Simulation summary

clean InAs(001)-(2×4)β2, reaction H2O(g) → OH* + H* (dissociative adsorption) at the two atoms of one dimer (bare As and bare As), top-layer dimer, 2.96 nm² cell by r²SCAN+rVV10 => length of the new O-As bond in the product 1.82 Å, length of the new H-As bond in the product 1.51 Å
non-crystalline In-Ga oxide of metal composition In:Ga = 2:1, In atom (neighbours O at 2.04, 2.11, 2.16, 2.16, 2.25 and 2.36 Å; nearest metal In at 3.29 Å; 2.29 Å from the defect) at interstitial H (charge +1; as a hydroxyl; nearest metals In at 2.3 Å, In at 2.5 Å, In at 2.8 Å, In at 2.8 Å and In at 2.8 Å) by LAK ΔSCF on r²SCAN geometries (remark: not checked against measurements; a learned potential made the glass; without the cell's charged background, about 0.2 eV higher per unit of positive charge) => core-level In 3d binding-energy shift (relative to its element's mean in the defect-free film) -0.19 eV
GaN, pair made of a Mn-for-Ga substitution and a Si-for-Ga substitution, minimum-energy configuration at every charge state by r2SCAN (remark: not checked against measurements) => transition level above valence band (+1/0) 1.05 eV, pressure coefficient of the transition level's height above the valence band (+1/0) 12 meV/GPa, pressure coefficient of the transition level's depth below the conduction band (+1/0) 24 meV/GPa
MoO₂Cl₂* dissociation into MoOCl₂* and O* on Si-terminated Mo₃Si(110) with 14.8 preadsorbed H atoms per nm², supercell area of 1.35 nm² by r²SCAN+rVV10//rev-vdW-DF2 (remark: the same calculation in rev-vdW-DF2 missed its lab check on clean surfaces' barriers; the layer rearranges into a higher form than its reference, and a lower one may exist; a lower path, on which other bonds change too, may exist) => energy of the transition state relative to the gas-phase reactant -1.96 eV, energy of the transition state less that on the clean surface, both relative to the gas 0.51 eV
monoclinic ZrO₂, Cl-for-O substitution, at the O site with 3 Zr neighbors (average distance 2.09 Å), spin moment 1 μB in the +2 charge state and 0 μB in the +1 charge state by DD-r²SCAN (remark: one charge is never the lowest (negative U)) => mass-weighted displacement ΔQ between the charge states (+2/+1) 3.21 amu^½ Å, largest displacement of an atom between the charge states (+2/+1) 0.31 Å
P-3m1 HfS₂ doped with 6.2×10^20 cm^-3 As on S sites (2.08% substitution), periodically doped bulk layered solid, neutral dopants, cell held at the pristine r2SCAN+rVV10 size and shape, no spin-orbit interaction by LAK on r²SCAN+rVV10 geometries (remark: not checked against measurements; the valence band edge is ill-defined) => theoretical mean energy of the second-lowest minority-spin impurity band in the gap (above the valence band edge) 0.93 eV, theoretical bottom of the second-lowest minority-spin impurity band in the gap (above the valence band edge) 0.87 eV, theoretical top of the second-lowest minority-spin impurity band in the gap (above the valence band edge) 0.97 eV, filling of the second-lowest minority-spin impurity band in the gap 0.0 %, share on As of the second-lowest minority-spin impurity band in the gap 34 %, share on As's neighbors of the second-lowest minority-spin impurity band in the gap 26 %
the reaction MoBr4* → MoBr3* + Br* on Si-terminated tetragonal MoSi2(112) precovered with 6.5 Br per nm², 1.24 nm² cell by harmonic transition-state theory on rev-vdW-DF2 (remark: this method missed its lab check on clean surfaces' barriers; the layer has a lower arrangement that the search missed; the saddle has no imaginary mode on a rigid slab; the surface itself rearranges; the layer rearranges into a higher form than its reference, and a lower one may exist; getting through the layer probably has a higher barrier; may be too fast, as any rise to the separated fragments isn't counted) => log10 of the reaction probability per collision from the gas (300 °C, if the layer doesn't block it) -16.0
α-cristobalite SiO2(101) with 4.9 single silanols per nm², etch step (*O)3Si(NH2) + HCl(g) → (*O)2SiCl(NH2) + *OH (HCl breaking the Si-O back bond), 1.63 nm² cell by transition-state theory on rev-vdW-DF2//r²SCAN+rVV10 (remark: r2SCAN+rVV10 missed its lab check on barriers; a higher saddle may lie on the way; a proton is already shared or passed in the adsorbed state) => log10 of the rate constant of crossing the barrier in s⁻¹ (from the adsorbed state, 25 °C) -19.1, log10 of the rate constant of crossing the barrier in s⁻¹ (from the adsorbed state, 250 °C) -5.4, log10 of the rate constant of crossing the barrier in s⁻¹ (from the adsorbed state, 600 °C) 2.0